We ran r2SCAN meta-GGA on Ti6Al2N [P-3m1] and found that its elastic constant (C11) is 228 GPa, its elastic constant (C12) is 110 GPa, its elastic constant (C13) is 66.8 GPa, its elastic constant (C33) is 282 GPa, its elastic constant (C44) is 80.6 GPa and its elastic constant (C14) is -14.2 GPa. We ran r2SCAN meta-GGA on Sc4Co3Pt [R-3m] and found that its elastic constant (C11) is 201 GPa, its elastic constant (C12) is 69.8 GPa, its elastic constant (C13) is 69.1 GPa, its elastic constant (C33) is 201 GPa, its elastic constant (C44) is 66.6 GPa and its elastic constant (C14) is 0.3 GPa. We ran r2SCAN+U on CuNiFe4O8 [C2/m] and found that its elastic constant (C44) is 65.3 GPa, its elastic constant (C55) is 66.7 GPa, its elastic constant (C66) is 68.8 GPa, its elastic constant (C15) is -21.5 GPa, its elastic constant (C25) is 8.7 GPa and its elastic constant (C35) is -8.9 GPa. When trigonal Zr₂Ni₃CuGa₂ [#156] is calculated with r2SCAN meta-GGA, the elastic constant (C11) is 272 GPa, the elastic constant (C12) is 119 GPa, the elastic constant (C13) is 94.9 GPa, the elastic constant (C33) is 265 GPa, the elastic constant (C44) is 66.3 GPa and the elastic constant (C14) is 1.8 GPa. We ran r2SCAN meta-GGA on BiCrO4Cl [C2/m] (remark: elastically unstable) and found that its elastic constant (C46) is 4.9 GPa. We ran r2SCAN+rVV10 on monoclinic Rb₃Zr₂P₅S₁₈ [#9] and found that its elastic constant (C11) is 17.5 GPa, its elastic constant (C12) is 15.6 GPa, its elastic constant (C13) is 8.4 GPa, its elastic constant (C22) is 18.6 GPa, its elastic constant (C23) is 8.5 GPa and its elastic constant (C33) is 39.9 GPa. We ran r2SCAN+rVV10 on orthorhombic technetium tetrachloride [#61] and found that its elastic constant (C11) is 53.4 GPa, its elastic constant (C12) is 6.5 GPa, its elastic constant (C13) is 9.8 GPa, its elastic constant (C22) is 26.2 GPa, its elastic constant (C23) is 5.3 GPa and its elastic constant (C33) is 29.6 GPa. When monoclinic C₁₇H₁₅BrO [#5] is calculated with r2SCAN+rVV10, the elastic constant (C11) is 23.8 GPa, the elastic constant (C12) is 4.6 GPa, the elastic constant (C13) is 9.8 GPa, the elastic constant (C22) is 20.2 GPa, the elastic constant (C23) is 6.1 GPa and the elastic constant (C33) is 20.8 GPa. When monoclinic Ta₂Se₂S [#11] is calculated with r2SCAN meta-GGA, the elastic constant (C44) is 68.6 GPa, the elastic constant (C55) is 56.2 GPa, the elastic constant (C66) is 47.1 GPa, the elastic constant (C15) is 13.9 GPa, the elastic constant (C25) is 11.0 GPa and the elastic constant (C35) is 23.7 GPa. We ran r2SCAN meta-GGA on orthorhombic Ca₂ZnSnO₅ [#36] and found that its elastic constant (C44) is 63.8 GPa, its elastic constant (C55) is 36.0 GPa and its elastic constant (C66) is 62.7 GPa. When monoclinic Sr₃TiV₂O₉ [#5] is calculated with r2SCAN+U, the elastic constant (C46) is 4.8 GPa. We ran r2SCAN+rVV10 on hexagonal YbAuBi [#186] and found that its elastic constant (C11) is 100 GPa, its elastic constant (C12) is 82.5 GPa, its elastic constant (C13) is 41.0 GPa, its elastic constant (C33) is 71.2 GPa and its elastic constant (C44) is 32.7 GPa.